Computed values

Crystal	Space group	System	Method	Remark	Result
orthorhombic cesium thulium mercury sulfide CsTmHgS<sub>3</sub>	Cmcm, No. 63	-	r²SCAN+rVV10	-	density 6.03 g/cm³; energy above competing phases 21 meV/atom
Sr4Al6O12Se	I-43m	(111) surface	r²SCAN	may be polar	surface energy 1.4 J/m²
trigonal K<sub>3</sub>BrCl<sub>2</sub>	P-3m1, No. 164	-	r²SCAN	-	shear modulus 10 GPa; Young's modulus 25 GPa
orthorhombic gadolinium rhodium telluride GdRhTe	Pnma, No. 62	-	r²SCAN	-	density 9.80 g/cm³; energy above competing phases 108 meV/atom; cohesive energy 5.01 eV/atom; states at Fermi level 0.18 per eV per atom
diindium pentatelluride(II)	-	H in an interstitial position	r²SCAN+rVV10, against HSE06's band edges	-	defect's deepest level, from the nearer band edge 0.46 eV; defect's donor level, below the conduction-band bottom 0.46 eV; defect's acceptor level, above the valence-band top 0.90 eV; formation energy of interstitial H⁺ at the valence-band top 0.67 eV
orthorhombic strontium scandium oxide Sr<sub>2</sub>Sc<sub>2</sub>O<sub>5</sub>	Ima2, No. 46	-	r²SCAN+rVV10	-	net moment 0.0 μB per atom
Hf2NbIn	P4/mmm	(001) surface	r²SCAN+rVV10	-	surface energy 1.8 J/m²
Pt2GeBi3	Pm	-	r²SCAN	-	volume 25 Å³ per atom
La4NiIr3	Pmm2	-	r²SCAN	-	bulk modulus 80 GPa
tetragonal ordered ZnSe<sub>0.2</sub>S<sub>0.8</sub>	I-4m2, No. 119	-	HSE06	-	calculated band gap 3.0 eV
monoclinic V<sub>2</sub>O<sub>3</sub>(SeO<sub>4</sub>)<sub>2</sub>	C2/c, No. 15	-	DD-r²SCANH with spin-orbit coupling	-	calculated band gap 4.7 eV
BaPd2Se4	P21/m	-	r²SCAN	-	shear modulus 17 GPa; Young's modulus 44 GPa